{"compound": "Si: silicon with 3 B, 1 N and 1 H added, and 3 Si removed, in charge state −2, structure 2f280d", "method": "r²SCAN", "energy difference ΔE with respect to the starting configuration [eV]": -0.41}